Computed values

| compound | symmetry | system | theory | bulk resistivity at room temperature [μΩ·cm] | measured |
|---|---|---|---|---|---|
| AuNi2In | I-4m2 | - | DFT (PBEsol) | 8.1 | - |
| orthorhombic Ta2ZrSi6 | C222 | - | DFT (r2SCAN) | 15.6 | - |
| tetragonal MgTaAu2 | I4/mmm | on the lattice of MgTaIr2 | DFT (PBEsol) | 21.8 | - |
| tetragonal CaCuAgSi2 | I-4m2 | - | DFT (PBEsol) | 8.3 | - |
| tetragonal Mg4PdAl | I422 | - | DFT (PBEsol) | 7.7 | - |
| TiRu5 | P-62m | - | DFT (PBEsol) | 51.2 | - |
| Ti3Mo2Zn | Cmmm | - | DFT (PBEsol) | 25.9 | - |
| V6WSi | Pm-3 | - | DFT (PBEsol) | 64.2 | - |
| hexagonal Pt3Cd | P-6m2 | - | DFT (r2SCAN) | 17.0 | - |
| trigonal NbWMo | P3m1 | - | DFT (r2SCAN) | 4.3 | - |
| trigonal PdAgCu | P3m1 | - | DFT (r2SCAN) | 3.5 | - |
| tetragonal BaAl2Sn2 | I4/mmm | - | DFT (PBEsol) | 38.0 | - |
| tetragonal NbTaC2 | P4mm | - | DFT (PBEsol) | 17.9 | - |
| cubic MgAuPtAl | F-43m | - | DFT (PBEsol) | 10.4 | - |
| HfTaAl | Ima2 | on the lattice of HfTaGa | DFT (r2SCAN) | 49.2 | - |
| trigonal AlB2P3 | P3m1 | at 10 GPa | DFT (PBEsol) | 86.1 | - |
| ZrNbN2 | Pmma | - | DFT (r2SCAN) | 33.7 | - |
| AlB2-type TaB2 | - | - | DFT (PBEsol) | 9.5 | resistivity 14 μΩ cm (298 K, probably sintered sample) |
| rhombohedral AgCu5 | R32 | - | DFT (PBEsol) | 2.8 | - |
| monoclinic Zr4CN3 | P2/m | - | DFT (PBEsol) | 20.5 | - |
| Na | Im-3m | - | DFT (PBEsol) | 3.7 | resistivity 4.2 μΩ cm (DC) |
| W3VC4 | P-6m2 | - | DFT (r2SCAN) | 42.9 | - |
| cubic TiMo2Al | F-43m | - | DFT (PBEsol) | 73.2 | - |
| rhombohedral LaNi2Ga | R-3m | - | DFT (PBEsol) | 22.2 | - |